First-principles data

* Hf2ZrSnSe2S6 in Cm: vdW-DF (remark: doubtful: it includes the strain energy of another functional's geometry) ΔH_mix relative to Hf2ZrSnSe8 (C2/m) and Hf2ZrSnS8 (C2/m) 3.574 meV atom⁻¹